Calculated properties

ωB97X-D3(BJ) predicts that the transition state of the gas-phase silylation Rh(Me-amd)(CO)2 + Si2H6 → Rh(SiH3)(CO)2 + SiH3N(C(CH3)(NCH3))(CH3) (singlet path, step 2 of 2; Me-amd: N,N'-dimethylacetamidinate) has a Si-N bond distance (bond that forms during the reaction) of 1.89 angstrom and a Mayer bond order of the Si–N bond formed in the reaction of 0.69.
DFT-r2SCAN predicts that an O atom (bonded to 1 In, 1 Ga and 2 Zn; 2.48 Å from the defect) at an O vacancy with one H 2.7 Å away (charge -1; as H on metal; the missing O was bonded to 1 In and 2 Zn; the metals nearest to the vacant site are Zn at 1.2 Å, Zn at 1.8 Å, In at 2.3 Å, Ga at 2.9 Å and Ga at 2.9 Å) in a-InGaZnO₄ (remark: such values missed their lab check; a learned potential made the glass; metals trap two of the electrons, and in HSE06 such forms are almost never as stable as charge +1) has a ¹⁷O quadrupolar coupling constant C_Q of -3.08 MHz and a quadrupole asymmetry parameter η of 0.81.
DFT-HSE06 gives a Pd-on-Ga substitution (PdGa) in monoclinic Ga₂O₃ (charge 0, spin 1/2, on the Ga site with 6 O at a mean 2.00 Å, about C1 symmetry, nucleus: O with 2 Ga at 1.83 to 1.84 Å and 1 Pd at 2.00 Å, 2.0 Å from the atom with the most spin) an isotropic hyperfine parameter a for ¹⁷O of -13.3 MHz, an anisotropic part b of the ¹⁷O hyperfine interaction (A∥ = a_iso + 2b) of -1.75 MHz, a ¹⁷O nuclear quadrupole coupling e²Qq/h of 8.20 MHz, a η of 0.39, a net spin within the atom's Voronoi cell of 0.005 electrons and a local s-channel spin population (PAW-sphere projection) of 0.001 electrons.
ωB97M-V/C-PCM//B3LYP-D4 predicts that the breaking of the silicon-silicon bond in Si(SiH₃)(OH)₂-SiH₃ (a molecular model of silicon) by the HF₂⁻ ion in water (plus 2 explicit H2O, etchant conc. 1 M, proceeding associatively) (remark: this method missed its lab check; in ωB97M-V/SMD it lies below a neighboring minimum, so is no barrier from that side) has a ΔG(TS3, 3 H transfers) vs. separated reactants at 25 °C of 26.9 kJ/mol.
DFT-r2SCAN predicts that zinc blende AlN with C on 2.08% of the anion sites and O on 2.08% of the anion sites (fully relaxed Al₄₈CN₄₆O supercell) (remark: not checked against measurements) has a unit-cell dimension a of 4.375 angstrom.
BEEF-vdW on rev-vdW-DF2 geometries predicts that an ordered monolayer of the alkyne C10H18 (R-C≡CH → RCC* + ½ H2, R = octyl) on bare (111)-oriented iridium surface (4.49 molecules per square nanometre, with 2 in the computational cell) (remark: not checked against measurements) has a work function of the unfunctionalized surface of 5.72 eV.
binary-encounter-Bethe (BEB) theory on G0W0 levels//ωB97X-D3(BJ) predicts that gaseous BCl3(PH3) (name: trichloro(phosphine)boron) (remark: not checked against measurements) has a total ionisation cross section σ_ion for 12 eV electrons of 0.539 Å², a total ionisation cross section σ_ion for 15 eV electrons of 2.78 Å², a total ionisation cross section σ_ion for 20 eV electrons of 6.98 Å², a total ionisation cross section σ_ion for 30 eV electrons of 12.6 Å², a total ionisation cross section σ_ion for 50 eV electrons of 16.8 Å² and a total ionisation cross section σ_ion for 70 eV electrons of 17.3 Å².
DD-PBE0 on r2SCAN geometries gives an extra Ge atom in OSG (SiCOH) in which one quarter of the bridges are CH₂ (net charge 0, mean of the cells) (remark: not checked against measurements; the glass is a bond-switching model) an Em for migration 10 Å away from the lowest-energy site of 2.77 eV.
HISS predicts that an O vacancy near the interface of nitrided SiO2 on the polar faces of 4H-SiC (2.1 Å into the amorphous SiO2 from interface 1, the Si face, (0001), of 4H-SiC against nitrided SiO2, total charge 0, reaction: Si-Si + H2O → Si-OH + H-Si) (remark: one path at one site in one model; not checked against measurements) has a forward energy barrier of 0.84 eV, a reverse barrier of 2.93 eV and an EFS − EIS of -2.10 eV.
RPBE gives Nb in Im3̄m, #229 (fully relaxed (110)[001] shear deformation) a true (Cauchy) shear stress when sheared by 21% of 7.46 GPa, a true (Cauchy) shear stress when sheared by 24.5% of 9.73 GPa, a true (Cauchy) shear stress when sheared by 28% of 11.9 GPa and a true (Cauchy) shear stress when sheared by 31.5% of 13.7 GPa.
DFT-r2SCAN predicts that InAlP₂:Be (P-4m2, 12.5% of In sites, [Be] = 1.4×10²¹ cm⁻³) (ordered alloy, neutral dopants in a periodic supercell, undoped r2SCAN lattice parameters, without SOC) (remark: the same calculation in HSE06 missed its lab check) has a calculated dopant-induced band-gap change ΔEg between host-derived band edges of 0.024 eV.
HSE06+rVV10 on r2SCAN+rVV10 geometries gives Cd adatom on a free-standing 1H-WS₂ monolayer with a nearest-neighbour S divacancy in the top layer (remark: not checked against measurements; assumes that the spin changes freely) a permeation barrier through the sheet from the upper side, relative to the adsorption site where the atom lands of 5.69 eV and an activation energy for passing through the sheet from below, starting from the landing site of 5.45 eV.
HSE06-D3(BJ)//r2SCAN+rVV10 gives the reaction InCl(g) → InCl* (adsorption of a growth species) on clean GaAs(111)B-2×2 (1.66 nm² cell) (remark: not checked against measurements; a bond of the slab itself opens) an Ead (< 0 for a bound adsorbate) of -1.18 eV.
DFT-r2SCAN gives a Ga atom (bonded to 4 O; 3.37 Å from the defect) at interstitial H (charge -1; as H on metal; nearest metals Ga at 1.7 Å, Ga at 1.9 Å, Ga at 2.7 Å, Ga at 3.3 Å and Ga at 3.4 Å) in amorphous gallium-zinc oxide (5:1 Ga:Zn) (remark: such values missed their lab check; a learned potential made the glass; usually not the lowest form at this charge; the sign means little, as η is near 1) a ⁷¹Ga quadrupolar coupling constant C_Q of 9.3 MHz and a quadrupole asymmetry parameter η of 0.97.
PBEsol on HSE06 geometries gives an O vacancy (charge +2; 3.1 Å into the amorphous SiO2 from the interface; nearest its centre are Si at 2.3 Å, O at 2.5 Å and O at 2.6 Å) in a stack of a-Al₂O₃ on a-SiO₂ (remark: atoms' shifts narrowly missed their lab check; one small model of the interface; atoms move off their sites) a defect-induced Si 2p core-level binding-energy shift without final-state effects, for an individual atom 3.1 Å from the defect centre of 1.10 eV, a defect-induced Si 2p core-level binding-energy shift without final-state effects, for an individual atom 3.2 Å from the defect centre of 0.91 eV, a defect-induced initial-state O 1s binding-energy shift for one atom 3.3 Å from the defect center (lower-valued of 2 site types at that distance) of 0.92 eV, a defect-induced O 1s XPS binding energy shift in the initial-state approximation for the one atom of the higher-valued of 2 types located 3.3 Å from the center of the defect of 0.98 eV, a defect-induced initial-state O 1s binding-energy shift for one atom 3.4 Å from the defect center (lower-valued of 2 site types at that distance) of 0.65 eV and a defect-induced O 1s XPS binding energy shift in the initial-state approximation for the one atom of the higher-valued of 2 types located 3.4 Å from the center of the defect of 0.74 eV.
harmonic transition-state theory on rev-vdW-DF2 gives the loss of one F atom from adsorbed MoF₅ to the Mo(110) surface, leaving MoF₄* and F*, at a CH₃ precoverage of 7.1 per nm² (lateral cell area: 1.12 nm²) (remark: this method missed its lab check on clean surfaces' barriers; the barrier may be too high, as the path starts above the reactants' lowest state; may be too fast, as any rise to the separated fragments isn't counted) a log10 of the probability of reaction per impinging gas molecule at 300 °C, provided the layer does not block it of 0.0.
LAK on r2SCAN geometries predicts that an In atom (bonded to 6 O; 3.24 Å from the defect) at an O vacancy (charge +2; the missing O was bonded to 1 In and 3 Zn; nearest metals Zn at 2.3 Å, In at 2.3 Å, Zn at 2.6 Å, Zn at 2.7 Å and Zn at 2.7 Å) in amorphous indium-zinc oxide (1:3 In:Zn) (remark: such values missed their lab check, which had only other elements; a learned potential made the glass; the sign means little, as η is near 1) has a C_Q(¹¹⁵In) of 183 MHz.
r2SCAN on rescaled PBEsol geometries predicts that a free-standing 0.52 nm thick (100) film of Ni in Fm3̄m, #225 (number of atomic layers N = 3) (remark: this method missed its lab check on elements' work functions) has a WF of 4.92 eV.
r2SCAN+rVV10 gives o-ZrO₂ (Pca2_1) anion-doped with S on 6.25% of the anion sublattice (no applied stress, Zr₃₂O₆₀S₄ supercell, polarity inversion in 32 f.u. via the lowest-energy unconstrained route found) (remark: not checked against measurements) a barrier height for polarization switching of 24.8 meV per formula unit.
DFT-HSE06 predicts that a Mg-on-Sn substitution (MgSn) in rutile SnO₂ in P4₂/mnm, #136 (overall spin moment 3 μB when the defect charge is +1, 2 μB when it is 0) (remark: the same atoms are lower as another defect; the spin is unsure; such barriers missed their lab check, and real ones can be far lower) has a classical hole capture barrier at charge 0 from the configuration coordinate diagram of 0.09 eV.
DFT-r2SCAN predicts that a Ga atom (bonded to 5 O; 3.38 Å from the defect) at an O vacancy holding one H (charge -1; as H on metal; the missing O was bonded to 2 In, 1 Ga and 1 Zn; nearest metals Ga at 2.1 Å, In at 2.2 Å, Zn at 2.2 Å, In at 2.4 Å and Zn at 3.2 Å) in amorphous oxide with a metal composition of In:Ga:Zn = 1:3:2 (remark: not checked against measurements; a learned potential made the glass; it may ionize in a larger cell; metals trap two of the electrons, and in HSE06 such forms are almost never as stable as charge +1; without the cell's charged background, about 0.2 eV higher per unit of positive charge; with the core hole its sign may differ) has an initial-state Ga 1s core-level binding energy shift relative to the Ga average in the defect-free film of -0.21 eV and a ΔEB(Ga 1s, initial state) with respect to the same site in the defect-free cell of -0.14 eV.
r2SCAN with HSE06 band edges gives an interstitial Pd atom (Pdᵢ) in zircon-type ZrSiO₄ (under the most favourable growth conditions for the dopant, Δμ_Pd = 0 eV relative to the elemental phase) (remark: a lower state may be missing; not checked against measurements) a ΔEf(q = -4) with the Fermi energy at the VBM of 29.07 eV and a ΔHf (EF = E_VBM + Eg/2) of 5.06 eV.
rev-vdW-DF2 predicts that an ordered monolayer of the sulfonic acid C8H18O3S (R-SO3H → RSO3* + ½ H2, R = octyl) on bare (111)-oriented rhodium surface (remark: this kind of calculation missed its lab check) has a packing density with the lowest energy per molecule among 3.22, 4.02 and 4.6 of 4.60 molecules/nm².
RPBE//rev-vdW-DF2 gives I atom transfer from adsorbed SiClI₂ to the Si-terminated Mo₅Si₃(110) surface, leaving SiClI* (remark: not checked against measurements) a ΔEr (each adsorbed species calculated separately) of -1.37 eV.